Calculated properties

| crystal | system | method | remark | height relative to the topmost heavy atom of the surface before adsorption [Å] |
|---|---|---|---|---|
| bare β-Si3N4(0001) | O atom (bonded to C, and to Si of the surface; O-C 1.33 Å, O-surface Si 1.71 Å; one of 2 alike) of intact adsorbed dicobalt hexacarbonyl tert-butylacetylene, coverage 0.67 per nm² | r2SCAN+rVV10 | the surface is metastable, as it has a lower form; partly dissociated, with a bond stretched by over 18%; at best metastable, as a reacted form is lower; a bond of the surface opens | 1.0 |